Relaxed structures from a DFT study of interstitial Au at the Frank partial of interstitial type in Si (Fd-3m)

They can include metastable forms and reference structures, such as a clean host or a free molecule. Learned potentials proposed many of the starting structures, and made any amorphous part.

The defect in the dipole's cell (AuSi624, charge +1), relaxed in r2SCAN:
625
Lattice="20.0514 -20.3168 -0.0005 20.2121 20.3168 -0.0013 0 0 15.3992" pbc="T T T"
Si 25.355 -12.402 0.019
Si 18.648 -9.758 0.017
Si 14.119 -9.156 0.002
Si 20.896 -9.014 0.037
Si 14.135 -6.765 0.041
Si 25.541 6.847 0.007
Si 18.799 9.02 0.038
Si 21.044 9.776 0.015
Si 14.34 12.389 0.018
Si 25.369 -10.062 0.055
Si 27.655 -9.541 0.099
Si 27.652 -7.163 0.109
Si 20.919 -6.664 0.076
Si 29.925 -6.618 0.108
Si 23.198 -5.983 0.096
Si 16.37 -5.896 0.066
Si 29.951 -4.241 0.128
Si 23.237 -3.607 0.135
Si 16.383 -3.517 0.117
Si 11.8 -2.806 0.119
Si 18.661 -2.739 0.126
Si 21.031 2.752 0.122
Si 27.904 2.824 0.12
Si 23.307 3.537 0.107
Si 16.452 3.601 0.137
Si 23.324 5.924 0.061
Si 16.496 5.976 0.098
Si 9.777 6.553 0.13
Si 18.773 6.669 0.076
Si 12.043 7.13 0.117
Si 12.042 9.508 0.098
Si 14.324 10.046 0.057
Si 25.524 -2.91 0.158
Si 18.709 -0.367 0.19
Si 20.984 0.378 0.186
Si 14.166 2.89 0.166
Si 9.757 4.158 0.176
Si 25.504 -0.487 0.265
Si 14.176 0.471 0.278
Si 11.914 -0.294 0.425
Si 27.755 0.262 0.431
Si 8.297 -1.333 1.472
Si 31.364 1.369 1.457
Si 6.01 -1.132 1.597
Si 33.655 1.15 1.6
Si 35.831 -1.947 1.744
Si 33.717 -1.114 1.671
Si 5.949 1.129 1.654
Si 3.839 1.957 1.739
Si 37.806 1.982 1.734
Si 22.083 18.354 1.733
Si 19.741 -19.146 1.752
Si 17.56 -15.994 1.835
Si 6.384 -4.756 1.841
Si 8.503 -3.627 1.84
Si 31.185 3.688 1.839
Si 33.311 4.801 1.837
Si 22.127 16.014 1.836
Si 19.935 19.16 1.752
Si 24.116 -16.062 1.869
Si 19.754 -15.204 1.854
Si 26.441 -13.258 1.943
Si 13.088 -13.187 1.862
Si 19.751 -12.874 1.897
Si 15.271 -12.221 1.885
Si 21.985 -12.152 1.918
Si 15.276 -9.863 1.924
Si 10.812 -9.549 1.887
Si 17.504 -9.015 1.945
Si 10.855 -7.175 1.884
Si 33.335 -4.749 1.891
Si 35.625 -4.25 1.869
Si 26.668 3.732 1.931
Si 6.36 4.736 1.898
Si 26.691 6.142 1.93
Si 28.841 7.258 1.873
Si 22.193 9.041 1.943
Si 28.885 9.631 1.882
Si 24.417 9.909 1.919
Si 17.706 12.152 1.919
Si 24.428 12.263 1.885
Si 19.938 12.886 1.897
Si 13.254 13.242 1.942
Si 26.612 13.237 1.864
Si 19.935 15.217 1.854
Si 28.74 -10.455 2.028
Si 22.004 -9.819 1.959
Si 24.279 -9.203 1.983
Si 31.007 -7.524 2.032
Si 24.295 -6.843 2.017
Si 17.519 -6.653 1.987
Si 26.577 -6.245 2.04
Si 12.98 -6.02 1.969
Si 19.781 -5.884 2.005
Si 12.968 -3.587 2.034
Si 19.812 -3.519 2.047
Si 15.23 -2.733 2.049
Si 24.454 2.761 2.044
Si 19.881 3.532 2.044
Si 19.914 5.896 2.004
Si 13.11 6.199 2.046
Si 22.173 6.679 1.982
Si 15.389 6.821 2.02
Si 8.694 7.485 2.04
Si 15.412 9.183 1.984
Si 17.685 9.817 1.96
Si 10.958 10.419 2.027
Si 26.608 -3.845 2.066
Si 28.916 -3.319 2.081
Si 22.101 -2.793 2.063
Si 22.121 -0.411 2.121
Si 17.572 0.422 2.122
Si 17.594 2.798 2.065
Si 10.792 3.153 2.135
Si 13.071 3.794 2.081
Si 15.305 -0.34 2.176
Si 24.388 0.352 2.155
Si 28.821 -0.937 2.331
Si 10.877 0.718 2.425
Si 30.857 -0.045 3.221
Si 8.824 -0.065 3.335
Si 5.031 -1.92 3.543
Si 34.649 1.956 3.53
Si 32.56 -1.627 3.616
Si 2.876 -1.155 3.648
Si 36.801 1.171 3.648
Si 7.15 1.597 3.574
Si 20.753 -18.342 3.68
Si 36.835 -1.143 3.666
Si 2.84 1.157 3.664
Si 18.923 18.356 3.681
Si 20.829 -16.001 3.775
Si 23.046 -15.266 3.797
Si 16.471 -15.222 3.766
Si 23.075 -12.954 3.841
Si 16.431 -12.901 3.808
Si 18.644 -12.1 3.826
Si 11.974 -10.169 3.817
Si 9.708 -6.527 3.803
Si 5.179 -4.208 3.756
Si 9.727 -4.139 3.788
Si 32.253 -3.914 3.821
Si 7.444 3.88 3.82
Si 34.512 4.246 3.753
Si 30.024 4.388 3.781
Si 30.034 6.735 3.808
Si 32.172 7.804 3.794
Si 25.574 9.211 3.85
Si 27.739 10.271 3.815
Si 21.05 12.117 3.825
Si 27.783 12.633 3.794
Si 23.26 12.932 3.807
Si 16.616 12.954 3.841
Si 16.644 15.269 3.797
Si 23.223 15.251 3.766
Si 18.858 16.013 3.775
Si 25.355 -12.402 3.87
Si 25.369 -10.062 3.907
Si 18.645 -9.76 3.868
Si 14.134 -9.133 3.853
Si 20.893 -9.02 3.888
Si 14.142 -6.749 3.892
Si 20.912 -6.671 3.927
Si 23.191 -6 3.948
Si 16.376 -5.888 3.916
Si 27.818 3.419 3.93
Si 23.323 5.929 3.912
Si 16.496 5.977 3.948
Si 18.773 6.67 3.927
Si 25.549 6.823 3.886
Si 18.799 9.021 3.888
Si 21.045 9.776 3.866
Si 14.324 10.046 3.907
Si 14.34 12.388 3.869
Si 27.655 -9.541 3.951
Si 27.652 -7.162 3.966
Si 29.926 -6.61 3.978
Si 29.947 -4.227 4.021
Si 23.222 -3.629 3.986
Si 16.386 -3.511 3.967
Si 25.511 -2.956 4.01
Si 11.8 -2.807 3.97
Si 18.664 -2.735 3.977
Si 18.712 -0.364 4.04
Si 20.986 0.382 4.039
Si 21.031 2.754 3.974
Si 14.166 2.891 4.016
Si 23.303 3.548 3.96
Si 16.451 3.602 3.988
Si 9.757 4.158 4.026
Si 9.777 6.553 3.981
Si 12.043 7.13 3.968
Si 12.042 9.508 3.95
Si 25.44 -0.536 4.119
Si 14.175 0.472 4.128
Au 29.248 1.587 4.232
Si 11.914 -0.294 4.276
Si 27.756 -0.286 4.309
Si 8.296 -1.333 5.322
Si 6.009 -1.132 5.447
Si 33.707 1.14 5.435
Si 31.429 1.387 5.444
Si 33.739 -1.123 5.542
Si 5.949 1.129 5.504
Si 19.74 -19.146 5.6
Si 35.85 -1.953 5.596
Si 3.839 1.957 5.589
Si 37.805 1.982 5.584
Si 22.083 18.354 5.582
Si 19.935 19.16 5.601
Si 24.116 -16.062 5.719
Si 17.559 -15.994 5.687
Si 19.754 -15.204 5.705
Si 13.095 -13.171 5.722
Si 19.751 -12.874 5.748
Si 15.278 -12.214 5.741
Si 10.813 -9.548 5.745
Si 10.856 -7.174 5.74
Si 6.384 -4.756 5.691
Si 35.627 -4.254 5.721
Si 8.503 -3.626 5.691
Si 31.21 3.725 5.703
Si 6.36 4.735 5.748
Si 33.334 4.822 5.693
Si 28.883 9.636 5.749
Si 24.427 12.264 5.737
Si 19.938 12.886 5.747
Si 26.612 13.237 5.716
Si 19.935 15.217 5.704
Si 22.127 16.014 5.686
Si 26.441 -13.258 5.794
Si 21.986 -12.151 5.769
Si 15.279 -9.858 5.777
Si 22.005 -9.817 5.811
Si 24.281 -9.2 5.835
Si 17.507 -9.012 5.797
Si 17.521 -6.651 5.838
Si 12.98 -6.02 5.822
Si 33.337 -4.755 5.752
Si 26.689 6.145 5.849
Si 22.174 6.679 5.836
Si 28.837 7.266 5.753
Si 22.193 9.041 5.795
Si 15.412 9.184 5.835
Si 17.685 9.817 5.81
Si 24.417 9.909 5.775
Si 17.706 12.152 5.769
Si 13.257 13.237 5.797
Si 28.741 -10.455 5.881
Si 31.009 -7.527 5.893
Si 24.299 -6.84 5.871
Si 26.581 -6.238 5.897
Si 19.783 -5.881 5.857
Si 26.613 -3.837 5.938
Si 12.968 -3.587 5.886
Si 19.814 -3.517 5.898
Si 22.103 -2.79 5.916
Si 15.23 -2.733 5.899
Si 17.595 2.798 5.915
Si 24.454 2.768 5.891
Si 19.882 3.533 5.897
Si 26.668 3.732 5.941
Si 13.071 3.794 5.932
Si 19.915 5.896 5.855
Si 13.11 6.199 5.896
Si 15.389 6.821 5.87
Si 8.694 7.485 5.891
Si 10.959 10.417 5.881
Si 28.916 -3.3 6.022
Si 22.126 -0.408 5.97
Si 15.305 -0.34 6.026
Si 17.572 0.423 5.972
Si 24.394 0.361 6.03
Si 10.792 3.153 5.985
Si 10.877 0.718 6.276
Si 28.831 -0.917 6.38
Si 8.823 -0.065 7.185
Si 30.866 0.029 7.228
Si 5.03 -1.92 7.393
Si 7.149 1.597 7.423
Si 34.648 1.947 7.4
Si 20.752 -18.342 7.53
Si 32.551 -1.611 7.464
Si 2.875 -1.154 7.497
Si 36.842 -1.144 7.521
Si 2.839 1.157 7.513
Si 36.803 1.17 7.498
Si 18.928 18.355 7.532
Si 20.829 -16.001 7.625
Si 23.046 -15.265 7.647
Si 16.472 -15.223 7.619
Si 5.179 -4.208 7.607
Si 9.726 -4.137 7.64
Si 29.961 4.198 7.641
Si 34.516 4.239 7.61
Si 32.128 7.739 7.649
Si 27.782 12.64 7.65
Si 16.646 15.267 7.649
Si 23.223 15.251 7.617
Si 18.859 16.013 7.625
Si 23.076 -12.953 7.691
Si 16.434 -12.901 7.662
Si 25.356 -12.401 7.72
Si 18.646 -12.097 7.678
Si 11.958 -10.214 7.669
Si 18.65 -9.757 7.719
Si 14.12 -9.154 7.705
Si 20.898 -9.013 7.739
Si 14.135 -6.764 7.743
Si 9.707 -6.524 7.656
Si 32.256 -3.9 7.674
Si 7.444 3.88 7.67
Si 29.99 6.588 7.657
Si 18.799 9.021 7.738
Si 25.568 9.229 7.716
Si 21.044 9.776 7.717
Si 27.735 10.281 7.676
Si 21.05 12.117 7.676
Si 14.341 12.387 7.724
Si 23.26 12.931 7.659
Si 16.617 12.953 7.692
Si 25.371 -10.06 7.758
Si 27.656 -9.539 7.803
Si 27.656 -7.16 7.821
Si 20.921 -6.662 7.778
Si 29.93 -6.618 7.845
Si 23.2 -5.979 7.798
Si 16.37 -5.895 7.767
Si 23.241 -3.603 7.838
Si 16.383 -3.516 7.817
Si 11.8 -2.806 7.821
Si 18.662 -2.738 7.827
Si 21.033 2.753 7.826
Si 27.903 2.839 7.792
Si 23.308 3.541 7.817
Si 16.452 3.602 7.838
Si 23.324 5.926 7.766
Si 16.496 5.977 7.798
Si 9.778 6.553 7.831
Si 18.773 6.67 7.777
Si 25.54 6.849 7.768
Si 12.043 7.129 7.819
Si 12.043 9.508 7.803
Si 14.325 10.045 7.759
Si 29.957 -4.24 7.911
Si 25.528 -2.901 7.865
Si 18.711 -0.366 7.889
Si 20.986 0.379 7.889
Si 14.166 2.89 7.865
Si 9.757 4.158 7.876
Si 25.516 -0.476 7.976
Si 14.175 0.471 7.978
Si 11.914 -0.294 8.126
Si 27.776 0.281 8.12
Si 8.295 -1.332 9.172
Si 31.38 1.341 9.192
Si 6.007 -1.131 9.296
Si 33.67 1.144 9.3
Si 35.852 -1.952 9.449
Si 33.746 -1.118 9.385
Si 5.948 1.129 9.354
Si 3.837 1.957 9.439
Si 37.806 1.982 9.435
Si 22.083 18.356 9.432
Si 19.741 -19.145 9.451
Si 17.562 -15.993 9.539
Si 6.382 -4.753 9.543
Si 8.502 -3.625 9.541
Si 31.185 3.648 9.534
Si 33.303 4.786 9.539
Si 22.126 16.017 9.534
Si 19.935 19.162 9.454
Si 24.116 -16.062 9.569
Si 19.756 -15.202 9.555
Si 26.441 -13.258 9.644
Si 13.081 -13.202 9.568
Si 19.755 -12.872 9.598
Si 15.265 -12.227 9.589
Si 21.989 -12.146 9.619
Si 15.273 -9.869 9.626
Si 10.809 -9.561 9.593
Si 17.502 -9.017 9.646
Si 10.856 -7.183 9.588
Si 33.338 -4.746 9.603
Si 35.629 -4.252 9.572
Si 6.36 4.736 9.598
Si 28.836 7.231 9.59
Si 22.192 9.04 9.647
Si 28.885 9.61 9.592
Si 24.412 9.917 9.636
Si 17.707 12.152 9.619
Si 24.424 12.27 9.593
Si 19.938 12.887 9.597
Si 13.257 13.245 9.648
Si 26.609 13.241 9.57
Si 19.935 15.218 9.554
Si 28.742 -10.454 9.731
Si 22.01 -9.812 9.66
Si 24.286 -9.189 9.684
Si 24.307 -6.826 9.719
Si 17.519 -6.655 9.688
Si 26.589 -6.214 9.744
Si 12.978 -6.025 9.671
Si 19.781 -5.883 9.706
Si 12.967 -3.59 9.735
Si 19.813 -3.52 9.747
Si 15.229 -2.735 9.749
Si 24.471 2.75 9.741
Si 19.882 3.531 9.748
Si 26.731 3.612 9.719
Si 19.914 5.895 9.706
Si 26.718 6.06 9.664
Si 13.111 6.196 9.745
Si 22.174 6.676 9.688
Si 15.389 6.82 9.72
Si 8.694 7.485 9.741
Si 15.412 9.183 9.685
Si 17.685 9.817 9.66
Si 10.961 10.416 9.736
Si 31.011 -7.528 9.752
Si 26.624 -3.805 9.779
Si 28.904 -3.17 9.833
Si 22.1 -2.791 9.765
Si 22.124 -0.413 9.82
Si 17.571 0.421 9.822
Si 17.595 2.797 9.766
Si 10.792 3.152 9.835
Si 13.071 3.792 9.781
Si 15.305 -0.341 9.875
Si 24.39 0.352 9.87
Si 28.816 -0.722 10.129
Si 10.877 0.717 10.125
Si 8.823 -0.064 11.034
Si 30.859 0.071 11.05
Si 5.029 -1.916 11.244
Si 34.647 1.941 11.247
Si 32.534 -1.592 11.295
Si 2.873 -1.153 11.349
Si 36.802 1.17 11.349
Si 7.148 1.597 11.273
Si 20.75 -18.341 11.382
Si 36.842 -1.143 11.373
Si 2.837 1.158 11.364
Si 18.928 18.355 11.385
Si 20.83 -16 11.476
Si 23.047 -15.264 11.497
Si 16.464 -15.225 11.467
Si 23.078 -12.951 11.541
Si 16.431 -12.903 11.509
Si 18.644 -12.098 11.526
Si 11.955 -10.224 11.516
Si 9.706 -6.53 11.503
Si 5.177 -4.204 11.457
Si 9.726 -4.141 11.488
Si 32.25 -3.881 11.519
Si 7.444 3.88 11.519
Si 29.963 4.174 11.482
Si 34.507 4.232 11.454
Si 29.987 6.567 11.499
Si 32.122 7.728 11.494
Si 27.737 10.264 11.516
Si 21.048 12.118 11.525
Si 27.783 12.628 11.495
Si 23.253 12.942 11.507
Si 16.618 12.954 11.542
Si 16.648 15.268 11.499
Si 23.219 15.259 11.466
Si 18.86 16.013 11.475
Si 25.358 -12.398 11.569
Si 25.373 -10.056 11.606
Si 18.649 -9.758 11.567
Si 27.658 -9.532 11.65
Si 14.117 -9.159 11.553
Si 20.898 -9.012 11.588
Si 14.134 -6.768 11.592
Si 20.922 -6.661 11.627
Si 23.201 -5.976 11.647
Si 16.369 -5.898 11.616
Si 23.329 5.916 11.613
Si 16.495 5.976 11.648
Si 18.771 6.67 11.627
Si 25.563 6.794 11.588
Si 18.796 9.021 11.588
Si 25.579 9.192 11.551
Si 21.041 9.777 11.566
Si 14.325 10.046 11.608
Si 14.342 12.389 11.572
Si 27.656 -7.15 11.665
Si 29.92 -6.574 11.678
Si 29.939 -4.174 11.722
Si 23.243 -3.6 11.686
Si 16.382 -3.518 11.666
Si 25.529 -2.893 11.711
Si 11.8 -2.808 11.67
Si 18.66 -2.739 11.676
Si 18.71 -0.367 11.738
Si 20.984 0.377 11.737
Si 21.038 2.75 11.674
Si 27.895 2.829 11.66
Si 14.165 2.889 11.715
Si 23.317 3.534 11.662
Si 16.451 3.601 11.687
Si 9.757 4.157 11.725
Si 9.778 6.551 11.68
Si 12.044 7.124 11.668
Si 12.045 9.5 11.651
Si 25.517 -0.469 11.821
Si 14.175 0.471 11.828
Si 11.914 -0.295 11.975
Si 27.773 0.303 11.972
Si 8.296 -1.332 13.02
Si 31.383 1.359 13.02
Si 6.009 -1.131 13.147
Si 33.728 -1.115 13.227
Si 5.949 1.129 13.204
Si 33.669 1.148 13.151
Si 19.737 -19.145 13.303
Si 35.837 -1.948 13.295
Si 3.838 1.957 13.289
Si 37.802 1.982 13.286
Si 22.082 18.357 13.286
Si 19.934 19.162 13.306
Si 24.116 -16.062 13.419
Si 17.558 -15.993 13.385
Si 19.753 -15.203 13.404
Si 13.082 -13.2 13.414
Si 19.754 -12.872 13.446
Si 15.265 -12.226 13.436
Si 10.809 -9.563 13.439
Si 10.856 -7.185 13.436
Si 6.383 -4.753 13.389
Si 33.336 -4.742 13.444
Si 35.628 -4.25 13.418
Si 8.502 -3.625 13.389
Si 31.188 3.657 13.383
Si 6.361 4.736 13.447
Si 33.305 4.79 13.388
Si 28.838 7.225 13.433
Si 28.887 9.605 13.437
Si 24.425 12.269 13.429
Si 19.938 12.887 13.447
Si 26.609 13.24 13.412
Si 19.935 15.218 13.405
Si 22.126 16.017 13.387
Si 26.441 -13.258 13.492
Si 21.988 -12.147 13.468
Si 15.273 -9.869 13.474
Si 22.009 -9.813 13.509
Si 24.285 -9.19 13.533
Si 17.502 -9.017 13.495
Si 17.518 -6.656 13.536
Si 12.978 -6.026 13.519
Si 26.719 6.057 13.518
Si 22.174 6.675 13.531
Si 22.192 9.039 13.492
Si 15.412 9.183 13.534
Si 17.685 9.817 13.51
Si 24.412 9.916 13.46
Si 17.707 12.152 13.47
Si 13.255 13.248 13.493
Si 28.741 -10.455 13.577
Si 31.009 -7.528 13.574
Si 24.306 -6.827 13.567
Si 26.587 -6.216 13.591
Si 19.78 -5.884 13.554
Si 26.623 -3.808 13.624
Si 12.967 -3.591 13.584
Si 19.811 -3.521 13.596
Si 22.099 -2.792 13.613
Si 15.229 -2.736 13.598
Si 24.469 2.747 13.595
Si 17.595 2.796 13.614
Si 19.882 3.53 13.593
Si 26.729 3.608 13.58
Si 13.071 3.792 13.631
Si 19.914 5.894 13.553
Si 13.11 6.196 13.596
Si 15.389 6.82 13.57
Si 8.694 7.485 13.589
Si 10.96 10.417 13.572
Si 28.902 -3.168 13.678
Si 22.121 -0.415 13.669
Si 15.305 -0.342 13.725
Si 24.385 0.348 13.716
Si 17.571 0.421 13.671
Si 10.791 3.152 13.685
Si 28.806 -0.719 13.972
Si 10.877 0.717 13.975
Si 8.824 -0.065 14.884
Si 30.852 0.086 14.873
Si 5.032 -1.92 15.094
Si 32.514 -1.591 15.141
Si 7.15 1.597 15.123
Si 34.641 1.945 15.099
Si 20.752 -18.342 15.23
Si 2.877 -1.154 15.199
Si 36.833 -1.143 15.219
Si 2.839 1.158 15.214
Si 36.795 1.171 15.201
Si 18.921 18.356 15.234
Si 20.828 -16.001 15.324
Si 23.046 -15.266 15.346
Si 16.466 -15.224 15.316
Si 9.707 -6.525 15.348
Si 5.179 -4.208 15.306
Si 9.726 -4.138 15.336
Si 29.966 4.183 15.329
Si 34.509 4.237 15.303
Si 29.992 6.577 15.347
Si 32.126 7.736 15.341
Si 27.783 12.637 15.34
Si 16.644 15.269 15.347
Si 23.223 15.251 15.315
Si 18.858 16.013 15.325
Si 23.075 -12.954 15.39
Si 16.432 -12.902 15.356
Si 18.645 -12.098 15.374
Si 11.957 -10.217 15.364
Si 32.252 -3.887 15.364
Si 7.444 3.88 15.369
Si 25.568 9.226 15.384
Si 27.737 10.277 15.355
Si 21.05 12.116 15.374
Si 23.26 12.931 15.355
Si 16.616 12.955 15.391
